Calculated properties

At the PET-OMat-S (machine-learned potential) level, Sc on the Ca site (Sc_Ca) in Ca2SnO4 (calcium orthostannate) in Pbam, No. 55 (1 of 8 replaced) shows a substitution energy of -0.08 eV.
At the DFT (r2SCAN) level, Al on the Ga site (Al_Ga) (site 2 of 8) in ordered GaP0.625As0.375 in P3m1, No. 156 (1 of 24 replaced) shows a substitution energy of -0.44 eV.
At the DFT (PBEsol) level, Al on the In site (Al_In) (next to 4 P) in In2Ga2P3As in Cm, No. 8 (1 of 8 replaced) shows a substitution energy of -0.74 eV.
At the DFT (PBEsol) level, N on the Te site (N_Te) in Nb3Te in Pm-3n, No. 223 (1 of 8 replaced) shows a substitution energy of 2.72 eV.
According to DFT (PBEsol), Co substituting for Cu in CaMg2Cu2 in I4/mmm (1 in 10) has a substitution energy of 0.86 eV.
According to optB86b-vdW, Bi substituting for Sb in Hf10VSnSb4 in C2 (1 in 8) (remark: doubtful: it includes the strain energy of another functional's geometry) has a substitution energy of 0.94 eV.
At the SevenNet-0 (machine-learned potential) level, Mg on the Ti site (Mg_Ti) (next to 8 Mn) in Ti4Mn3Fe in P4/mmm, No. 123 (1 of 16 replaced) shows a substitution energy of 1.68 eV.
At the r²SCAN+SOC level, Ti substituting for Sc (8-fold site) in Sc4PtZn2Ga in R-3m (1 in 16) (remark: doubtful: it includes the strain energy of another functional's geometry) shows a substitution energy of 0.68 eV.
At the r²SCAN+SOC level, Cl on the Se site (Cl_Se) (site 3 of 7) in ordered ZnS0.125Se0.875 in P3m1, No. 156 (1 of 21 replaced) (remark: doubtful: it includes the strain energy of another functional's geometry) shows a substitution energy of 1.58 eV.
At the SevenNet-0 (machine-learned potential) level, Si on the P site (Si_P) (site 2 of 2) in Al3P2As in P2_1, No. 4 (1 of 16 replaced) shows a substitution energy of 1.75 eV.
According to r²SCAN+SOC, Ge substituting for Sn (site 1 of 2) in InSn3Te4 in P4/mmm (1 in 12) (remark: doubtful: it includes the strain energy of another functional's geometry) has a substitution energy of 0.60 eV.
At the PET-OMAD-S (machine-learned potential) level, Hf on the Ti site (Hf_Ti) in TiNi4Cu in F-43m, No. 216 (1 of 4 replaced) shows a substitution energy of -0.58 eV.